Calculated properties

crystal; space group; method; electronic DOS in a window of about ±0.4 eV centered on the Fermi energy [states/eV per atom]
TaMo3C2N2; P-6m2; HSE06; 0.189